Computed values

Crystal; Symmetry; Functional; Modulus of elasticity in shear [GPa]; Young's modulus of elasticity [GPa]
Ni2PtZnAl2; P-3m1; r²SCAN; 41; 115